Calculated properties

non-crystalline In–Ga–Zn oxide with [In]:[Ga]:[Zn] = 3:2:1, O atom (bonded to 3 In; 3.74 Å from the defect) at interstitial H (charge +1; as a hydroxyl; nearest metals Zn at 2.3 Å, Ga at 2.4 Å, In at 2.6 Å, Ga at 3.0 Å and In at 3.0 Å)
functional: LAK on r2SCAN geometries
remark: such values missed their lab check; a learned potential made the glass
quadrupole coupling C_Q of ¹⁷O: 5.64 MHz

SiO2 (amorphous, Si:OH = 6:1, model formula Si36O75H6), reaction Si-O + CH3OH → Si-OCH3 + H-O of one molecule with one Si-O bond, product state, one 1.61 Å Si–O bond chosen for a low-energy product, attacked Si bonded to 4 O, leaving O bonded to 2 Si at 141° to the reacting bond
functional: r2SCAN+rVV10
remark: the glass is a bond-switching model
distance from the attacked Si to the leaving O: 3.23 Å
distance from the attacked Si to the molecule's O: 1.62 Å
distance from the molecule's O to the transferred H: 3.12 Å
distance from the leaving O to the transferred H: 0.97 Å

HfO2 (hafnium oxide) (Pca2_1), vacancy on the O sublattice adjacent to Si incorporated on the Hf sublattice, charge -1, spin 1/2, on the O site with 3 Hf at a mean 2.10 Å, about C1 symmetry, nucleus: O with 3 Hf at 2.02 to 2.09 Å, 3.05 Å from the atom with the most spin
functional: HSE
remark: the electron may be partly the host's own
isotropic ¹⁷O hyperfine coupling a: -13.2 MHz
axial ¹⁷O hyperfine coupling b (A∥ = a + 2b): -1.48 MHz
net spin on the atom (in its Voronoi cell): 0.024 electrons
net s spin on the atom (in its PAW sphere): 0.001 electrons
net p spin on the atom (in its PAW sphere): 0.006 electrons

Ge(100)-(2×1) with two H atoms per dimer, one at each end, O atom (in OH; bonded to H, and to Ge of the surface) of reacted atomic O (turned into OH (with H from the slab, on Ge)), adsorption density 0.78 nm⁻²
functional: PBEsol ΔSCF on r2SCAN+rVV10 geometries
remark: other products may be lower
core-level O 1s binding energy (from the vacuum level of the adsorbate-free surface, calibrated to one measured line): 535.96 eV

gas-phase dissociative ionization e⁻ + SbCl2(OSiMe3) → SbCl(OSiMe3)⁺ + Cl + 2 e⁻
functional: r2SCAN-D4//ωB97X-D3(BJ)
remark: not checked against measurements
thermochemical threshold energy at 0 K: 10.96 eV

OH-terminated α-cristobalite SiO2(101) with 4.9 single Si-OH groups per nm², band of the bend of CH bonded to two C and Ru (mixed with the C-C stretch of CH bonded to two C and Ru; the highest in wavenumber of 3 such; 2 modes per cell) at the reacting site before the step O-Ru(EtCp)* + N2H4 → O-Ru(NHNH2)* + EtCpH (earlier: Ru(EtCp)(dmpd) binds at O-H and loses dmpd as Hdmpd; dmpd = 2,4-dimethylpentadienyl), 1.6 nm² surface cell
functional: rev-vdW-DF2
remark: such values missed their lab check in r2SCAN+rVV10
harmonic wavenumber (intensity-weighted mean): 1190 cm-1

Si (P63/mmc), hexagonal-diamond structure, in tension along [10-10], other stresses relaxed
functional: r²SCAN
true tensile stress (at 15% tensile strain): 20.1 GPa
true tensile stress (at 17.5% tensile strain): 21.1 GPa
true tensile stress (at 20% tensile strain): 21.6 GPa
true tensile stress (at 22.5% tensile strain): 21.7 GPa
true tensile stress (at 25% tensile strain): 21.6 GPa
true tensile stress (at 27.5% tensile strain): 21.2 GPa

HN(CH3)2 adsorbed on Al-terminated γ-TiAl(110) precovered with 17.5 Al per nm², supercell area of 1.37 nm²
functional: rev-vdW-DF2
net Bader charge on the adsorbate: -0.12 e
work function change on adsorption: -0.77 eV
highest harmonic wavenumber of the adsorbate: 3235 cm-1

4H-SiC (P63mc), As on Si's site next to Mg on Si's site, in its lowest form at each charge
functional: DD-r2SCAN
remark: not checked against measurements
relaxation volume (charge -1, Fermi level at the valence band top): 9.5 Å³
relaxation volume (charge -1, Fermi level at the conduction band bottom): 9.0 Å³
slope of the formation energy with tensile biaxial strain in the (001) plane (charge -1, Fermi level at the valence band top): -235 meV/%
slope of the formation energy with tensile strain under uniaxial stress along [100] (charge -1, Fermi level at the valence band top, minimum over orientations): -96 meV/%
slope of the formation energy with tensile strain under uniaxial stress along [100] (charge -1, Fermi level at the valence band top, maximum over orientations): -92 meV/%

H interstitial near the 4H-SiC(11-20)/nitrided SiO2 interface, distance to interface 1 = 2.3 Å, in a-SiO2, CN(N) = 1 at q = +1, CN(Si) = 1 at q = -1
functional: HSE
remark: one site in one model; a metastable level; its depth differs with its charge; this method missed its lab check
transition level above valence band of 4H-SiC (0/-1): 1.52 eV
transition level below conduction band of 4H-SiC (0/-1): 1.61 eV
transition level above valence band of amorphous SiO2 (0/-1): 4.07 eV
transition level below conduction band of amorphous SiO2 (0/-1): 3.41 eV

monoclinic zirconia (P2_1/c), Ta incorporated on the Zr sublattice adjacent to La incorporated on the Zr sublattice, charge -1, spin 1/2, about C1 symmetry, nucleus: Zr with 7 O at 2.02 to 2.29 Å, 3.96 Å from the atom with the most spin
functional: r2SCAN on HSE06 geometries
remark: not checked against measurements
quadrupole coupling eQVzz/h of ⁹¹Zr: -30.5 MHz

reaction HCOOH* → HCO* + OH* on Ir(211) precovered with 1.6 (EtCp) per nm², supercell area of 1.82 nm²
functional: r2SCAN+rVV10//rev-vdW-DF2
remark: the same calculation in rev-vdW-DF2 missed its lab check on clean surfaces' barriers; any barrier to entering the layer is left out
energy of the transition state relative to the gas-phase reactant: -0.85 eV

V_O + H near the interface of o-Hf0.5Zr0.5O2(100) on amorphous SiO2, a-SiO2 side of interface 1, d = 5.7 Å
functional: r²SCAN
remark: one site in one model; not checked against measurements
binding energy (positive if bound) relative to interstitial H 2.8 Å into the amorphous SiO2 (Fermi level at the CBM of orthorhombic Hf0.5Zr0.5O2): -0.68 eV

dmpd (2,4-dimethylpentadienyl) H-loss step Ru(dmpd)2* → Ru(CH3C(CH)CHC(CH2)CH3)(dmpd)* + H* on Ru(10-15) precovered with 5.9 CO per nm², 1.69 nm² cell, dmpd: 2,4-dimethylpentadienyl
functional: harmonic transition-state theory on rev-vdW-DF2
remark: this method missed its lab check on clean surfaces' barriers; may be too fast, as any rise to the separated fragments isn't counted
log10 of the forward rate constant in s⁻¹ (200 °C): 12.9
log10 of the forward rate constant in s⁻¹ (300 °C): 12.9
log10 of the forward rate constant in s⁻¹ (400 °C): 12.9

a-Ta2O5 functionalized with OH at 4.7 groups/nm², surface O atom (bonded to 2 Ta; 2.0 Å below the adsorbate-free surface's top heavy atom) beside the adsorbed product of the step O-H* + O-AlMe2* → (O)2AlMe* + CH4 (earlier: AlMe3 monomer binds at O-H and loses Me as CH4), adsorption density 0.79 nm⁻²
functional: PBEsol ΔSCF on r2SCAN+rVV10 geometries
remark: its lab check passed, but had no case like this; one small patch, and a learned potential made the glass; the surface is metastable, as it has a lower form; the product may have lower forms
core-level O 1s binding energy (from the vacuum level of the adsorbate-free surface, calibrated to one measured line): 535.01 eV
core-level O 1s binding-energy shift (relative to the substrate's own line): -0.33 eV

NiAl (nickel monoaluminide) (Pm-3m), random substitution of aluminum by antimony, Al-site fraction 24%, overall site fraction 11.8/100
functional: GGA-PBEsol
remark: a cell changed shape, which a film might not allow
density of states at the Fermi level: 0.36 states/(eV atom)

OH-terminated anatase TiO2(001) (4.7 terminal OH nm⁻²), surface O atom (bonded to H and 2 Ti, and to Ti of the adsorbate; donating an H bond to O; 1.2 Å below the adsorbate-free surface's top heavy atom) beside the adsorbed product of the step O-H* + Ti(OEt)4 → O-Ti(OEt)3* + EtOH, adsorption density 0.78 nm⁻²
functional: PBEsol ΔSCF on r2SCAN+rVV10 geometries
remark: its lab check passed, but had no case like this; the real surface's full reconstruction is left out; the product may have lower forms
core-level O 1s binding energy (from the vacuum level of the adsorbate-free surface, calibrated to one measured line): 536.96 eV
core-level O 1s binding-energy shift (relative to the substrate's own line): 1.28 eV

the gas-phase protolysis CuI + (CH3)3CNH2 → Cu((CH3)3CNH) + HI
functional: collision-limit rate theory on r2SCAN-D4//ωB97X-D3(BJ)
remark: the same calculation in ωB97M-V missed its lab check on rates; no saddle was found, and the real rate may be far lower; the pair may be trapped as a complex
log10 of an upper bound on the rate constant in cm³ molecule⁻¹ s⁻¹ (100 °C, high-pressure limit): -32.2
log10 of an upper bound on the rate constant in cm³ molecule⁻¹ s⁻¹ (200 °C, high-pressure limit): -27.4
log10 of an upper bound on the rate constant in cm³ molecule⁻¹ s⁻¹ (300 °C, high-pressure limit): -24.3
log10 of an upper bound on the rate constant in cm³ molecule⁻¹ s⁻¹ (400 °C, high-pressure limit): -22.1

low-density a-InGaZnO4 model with ρ = 4.75 g·cm⁻³, O atom (neighbours Zn at 2.01 Å (which has 4 O), Zn at 2.02 Å (4 O), In at 2.09 Å (6 O), In at 2.57 Å (6 O)), melt-quench model no. 7, without defects, 1 eV smearing, energy calibration from the experimental ZnO peak position
functional: r2SCAN with half a core hole
remark: not checked against measurements; a learned potential made the glass
peak cross-section of the O K-edge absorption (1st of 3 peaks): 1.36 Mb
peak cross-section of the O K-edge absorption (2nd of 3 peaks): 1.01 Mb
peak cross-section of the O K-edge absorption (3rd of 3 peaks): 0.57 Mb

α-quartz germanium dioxide (P3_121), H interstitial adjacent to a vacancy on the O sublattice, charge +1, C1 symmetry, local vibrational mode: the 2nd highest of 4, a bend or wag of H across its bond to O
functional: r²SCAN
harmonic wavenumber: 1262 cm-1
harmonic wavenumber (¹⁸O in place of ¹⁶O at an O 1.00 Å from the defect's H): 1257 cm-1

amorphous sp²-bonded BN, reaction B-N + H2S → B-SH + H-N of one molecule with one B-N bond, at one 1.46 Å bond picked as typical, with the attacked B bonded to 3 N, and the leaving N to 3 B at angles of 121° and 129° to the bond
functional: rev-vdW-DF2 on r2SCAN+rVV10 geometries
remark: barely checked against measurements; the glass is a bond-switching model; probably about 0.2 eV too low, to judge by coupled cluster on molecules
transition-state energy (relative to the free gas and the empty glass): 1.28 eV
activation barrier (from the molecule's lowest state beside the bond): 1.81 eV

gas-phase oxidative addition of PH3 to RhCl3 to form RhH(PH2)Cl3
functional: CCSD(T)//ωB97X-D3(BJ)
remark: the same calculation in ωB97M-V missed its lab check on transition metals' reaction enthalpies; a ground state's spin is unsure; a species has a lower, rearranged form; the bond is only partly broken in the product
reaction enthalpy at 298 K: -42.2 kJ/mol

Rh (rhodium) (Fm-3m), cleavage along a (111) plane doped with Zn at Rh sites, 4.0 Zn atoms/nm² (1 per 4 primitive surface cells), charge-neutral supercell, cleaved between atomic layers 2.19 Å apart
functional: RPBE on rescaled r2SCAN geometries
remark: not checked against measurements; may be of another magnetic state
relaxed work of separation (both faces together): 3.42 J/m²

Mg at the coincidence-site interface joining Mo(110) to TiN(001), substituting on the most open Mo site, one solute atom per 0.84 nm², matched at 12:10 surface cells, rotated by 26.2°, TiN strained by -1.9% and -4.1%
functional: r²SCAN
remark: not checked against measurements; an idealized interface, with no sites tried inside the TiN
segregation energy from a substitutional site in bulk Mo (negative if bound): -0.56 eV

non-crystalline In–Ga–Zn oxide with [In]:[Ga]:[Zn] = 10:1:1, O atom (bonded to 4 In; 3.42 Å from the defect) at interstitial H (charge +1; as a hydroxyl; nearest metals In at 2.6 Å, In at 2.6 Å, Zn at 2.7 Å, In at 2.8 Å and In at 3.3 Å)
functional: LAK on r2SCAN geometries
remark: such values missed their lab check; a learned potential made the glass; the sign means little, as η is near 1
quadrupole coupling C_Q of ¹⁷O: -2.24 MHz

amorphous Ga-Zn mixed oxide with a molar Ga-to-Zn ratio of 2:1, Zn atom (neighbours O at 1.90, 2.01, 2.06 and 2.11 Å; nearest metal Ga at 2.73 Å; 2.24 Å from the defect) at an O vacancy (charge +1; the missing O was bonded to 2 Ga and 1 Zn; nearest metals Ga at 1.9 Å, Zn at 2.2 Å, Ga at 2.7 Å, Ga at 3.1 Å and Ga at 3.3 Å)
functional: HSE06 on r2SCAN geometries
remark: a learned potential made the glass; this form is never the stable one in HSE06
net s spin on the atom (in its PAW sphere): 0.003 electrons
net p spin on the atom (in its PAW sphere): 0.003 electrons
net d spin on the atom (in its PAW sphere): 0.004 electrons

Ti interfacial diffusion along the coincidence boundary between Rh(111) and 3C-SiC(111) terminated by Si, 4:3 heterointerface supercell, azimuthal angle 30°, misfit strain of 0.7% and 0.7% accommodated in SiC
functional: GGA-PBEsol
remark: the same calculation in r2SCAN missed its lab check; an idealized interface
migration barrier of the pair of substitutional Ti and a vacancy on Rh sites (along [-101]): 1.97 eV
migration barrier of the pair of substitutional Ti and a vacancy on Rh sites (along [1-21]): 1.97 eV

adsorbate-free Cu(111), surface Cu atom (bonded to 9 Cu, and to Ru of the adsorbate; level with the adsorbate-free surface's top heavy atom; one of 2 alike) beside intact adsorbed tricarbonyl(1,3-cyclohexadiene)ruthenium, adsorption density 1.14 nm⁻²
functional: r2SCAN+rVV10
remark: partly dissociated, with a bond stretched by over 18%; at best metastable, as a reacted form is lower
shortest bond length Cu-Cu: 2.45 Å
longest bond length Cu-Cu: 2.68 Å
bond length Cu-Ru (to the adsorbate): 2.57 Å

non-crystalline In–Ga–Zn oxide with [In]:[Ga]:[Zn] = 1:1:4, Zn atom (bonded to 5 O; to 4 O without the defect; 2.94 Å from the defect) at interstitial H (charge -1; as a hydroxyl; nearest metals Zn at 2.3 Å, Zn at 2.5 Å, Zn at 2.5 Å, Zn at 2.6 Å and Ga at 2.9 Å)
functional: HSE06 on r2SCAN geometries
remark: such values missed their lab check; a learned potential made the glass; it may ionize in a larger cell; metals trap two of the electrons, and in HSE06 such forms are almost never as stable as charge +1; includes a lasting rearrangement of the glass
quadrupole coupling C_Q of ⁶⁷Zn: -15.8 MHz

P_N in free-standing monolayer β-ZrNCl
functional: HSE
remark: a further charge may be stable
highest stable charge: 2 e
lowest stable charge: 0.00 e

free-standing (112) slab of tetragonal (P42/nmc) Hf0.5Zr0.5O2 with 8 cation layers, cations ordered in alternating Hf and Zr planes, 5 H2O added to each face of the 37 Å² surface cell, Miller indices for a 3.6 × 3.6 × 5.2 Å cell
functional: LDA on r2SCAN+rVV10 geometries
remark: the same calculation in r2SCAN+rVV10 missed its lab check; it may have no barrier to the lower form; rough, as the bare film leaves this phase; only metastable
energy change from the bare film (per H2O taken up, negative if favorable): -1.410 eV

dangling bond of Si3≡Si• type near the Si(001)/Al2O3 interface, 0.5 Å into the Si from interface 2, the lower (001) face of Si against Al2O3, total charge 0, reaction: Si-H + H2O → Si-OH + H2
functional: HISS
remark: one path at one site in one model; not checked against measurements
reverse barrier: 2.33 eV